r²SCAN+rVV10 gives K4TlCe3Se8 (space group R-3m) a Ce–Se nearest-neighbor distance of 2.94 Å, a Tl–Se nearest-neighbor distance of 3.02 Å and a K–Se nearest-neighbor distance of 3.26 Å. r2SCAN gives AgGa2Al2 (space group R-3m, No. 166) an average volume per atom of 16.9 Å^3/atom.